Computed values

r2SCAN+U gives orthorhombic Ni2(O3)(SO4) [#31] a net moment of 0.00 μB/atom.